Crystal, System, Functional, Remark, "Lowest Γ-point optical phonon frequency (23-atom cell, no LO-TO splitting) [1/cm]", "Gamma-point frequency of the top optical branch (23-atom cell, nonanalytic term omitted) [1/cm]"
rutile TiO2 with 2 Ti replaced by Sc and 1 oxygen vacancy in a supercell of 8 formula units, "coherent (110) epitaxy on MoO2, most stable of the configurations tested, Cm", PBEsol, not checked against measurements; for one orientation of the dopants, 87, 870